Simulation summary

Sr2IrO4 (I4/mmm), (100) surface
functional: r²SCAN
workfunction: 3.79 eV

CoNi7Si8(010) surface (P-1), treated as non-magnetic
functional: r²SCAN
workfunction: 4.69 eV

Th3Si2(110) surface (P4/mbm)
functional: r²SCAN
workfunction: 2.96 eV

Lu5Ge3(11-22) surface (P63/mcm)
functional: r²SCAN
workfunction: 3.48 eV

HfNi4As2 (P42/mnm), (201) surface, no spin
functional: r²SCAN
workfunction: 4.54 eV

half-Heusler MgCuSb (F-43m), (110) surface
functional: r²SCAN
workfunction: 3.92 eV

HfTe3 (hafnium tritelluride) (P21/m), (001) slab
functional: r2SCAN+rVV10
workfunction: 5.04 eV

TaV3C(100) surface (Pnma)
functional: r²SCAN
workfunction: 4.58 eV

Ba2Rh2Sn(20-1) surface (C2/c)
functional: r²SCAN
workfunction: 2.63 eV

GeTe2 (germanium ditelluride) (P-3m1), (01-12) slab
functional: r2SCAN+rVV10
workfunction: 5.17 eV

PrAu2In(331) surface (Fm-3m)
functional: GGA-PBEsol
workfunction: 3.71 eV

Zr6C5(131) surface (C2/m)
functional: r²SCAN
workfunction: 3.43 eV

L12 TiIr3(111) surface (Pm-3m)
functional: r²SCAN
workfunction: 5.00 eV

NaCl-type thorium monophosphide(100) surface
functional: GGA-PBEsol
workfunction: 3.13 eV

V4MoMn(103) surface (P4/mmm)
functional: r²SCAN
workfunction: 4.62 eV

Pd3B (Pnma), (021) surface
functional: r²SCAN
workfunction: 4.76 eV